First-principles data

When the point defect O_i^0 in Cr2Ti3NbN6 in No. 156 (48 atoms per supercell) is calculated with OFR2, the average DOS within approximately ±0.4 eV of the Fermi level is 0.380 states/eV per atom, the spin polarisation of the electronic states near the Fermi level is 0.05 %, the net magnetic moment of the simulation cell (spin only) is 19.89 Bohr magnetons and the largest on-site spin moment is 2.566 Bohr magnetons.
We ran PBEsol on TaRh2 in No. 12 and found that its average DOS within approximately ±0.4 eV of the Fermi level is 1.084 states/eV per atom.
When Sn substituting for Ir in NbIr3 in Pm-3m (1 in 24) is calculated with r2SCAN, the average DOS within approximately ±0.4 eV of the Fermi level is 0.381 states/eV per atom.
When the point defect Sn_In (next to 4 Ca, 2 Ga and 6 In) in ordered CaIn2.5Ga0.5 in No. 139 (substitution level 1/20) is calculated with MVS, the average DOS within approximately ±0.4 eV of the Fermi level is 0.421 states/eV per atom.
When the point defect Ta_Hf (site 1 of 3) in Hf5N4 in No. 166 (substitution level 1/20) is calculated with AM05 (remark: doubtful: the average over energy may be far from the value at the Fermi level itself, and can even change the other way), the average DOS within approximately ±0.4 eV of the Fermi level is 0.420 states/eV per atom.
We ran MS-B86bl on the point defect Pb_Mg in ordered SrMgSi0.5Ge0.5 in No. 99 (substitution level 1/8) and found that its average DOS within approximately ±0.4 eV of the Fermi level is 0.252 states/eV per atom.
We ran HSE06 on La8As5S3 in R-3m and found that its average DOS within approximately ±0.4 eV of the Fermi level is 0.278 states/eV per atom, its G_H is 46.26 GPa, its VRH Young's modulus is 115.1 GPa, its c11 is 133.9 GPa, its c12 is 39.14 GPa and its c13 is 53.08 GPa.
When a neutral P interstitial in Sr2NiCuP2 in P-6m2 (24-atom cell) is calculated with vdW-DF-cx, the average DOS within approximately ±0.4 eV of the Fermi level is 0.309 states/eV per atom.
When the point defect Va_Ni^0 in Ni6In2N in No. 225 (36 atoms per supercell) is calculated with mBEEF (remark: doubtful: the average over energy may be far from the value at the Fermi level itself, and can even change the other way), the average DOS within approximately ±0.4 eV of the Fermi level is 0.558 states/eV per atom.
When a substitutional vanadium impurity at the hafnium site (site 2 of 2) in Hf5NbN6 in No. 155 (substitution level 1/20) is calculated with optB88-vdW, the average DOS within approximately ±0.4 eV of the Fermi level is 0.310 states/eV per atom.
We ran HISS on dimagnesium germanide (Mg2Ge) in No. 157 and found that its average DOS within approximately ±0.4 eV of the Fermi level is 0.148 states/eV per atom.
We ran PBEsol on the point defect K_La (9-fold site) in La2Pt2Ge3 in No. 11 (substitution level 1/8) and found that its average DOS within approximately ±0.4 eV of the Fermi level is 0.406 states/eV per atom.
We ran r2SCAN on N substituting for O (site 1 of 5) in Sr4Ti4O11 in Pmm2 (1 in 22) and found that its average DOS within approximately ±0.4 eV of the Fermi level is 0.229 states/eV per atom, its spin polarisation of the electronic states near the Fermi level is 18.61 %, its net magnetic moment of the simulation cell (spin only) is 2.756 Bohr magnetons and its largest on-site spin moment is 0.189 Bohr magnetons.
Experiment gives MnAlGe (P4/nmm) an ordered moment of 1.7 μB (Cu2Sb type, for Mn, M(I) site). When Cu2Sb-type MnAlGe in P4/nmm is calculated with rev-vdW-DF2, the average DOS within approximately ±0.4 eV of the Fermi level is 0.529 states/eV per atom, the spin polarisation of the electronic states near the Fermi level is -17.96 % and the largest on-site spin moment is 2.081 Bohr magnetons.
When HfPd14Ag in No. 123 is calculated with r2SCAN+SOC, the average DOS within approximately ±0.4 eV of the Fermi level is 1.039 states/eV per atom.
We ran PBEsol on the point defect S_O (3-fold site) in orthorhombic SrCuO2 (substitution level 1/16) and found that its average DOS within approximately ±0.4 eV of the Fermi level is 0.171 states/eV per atom.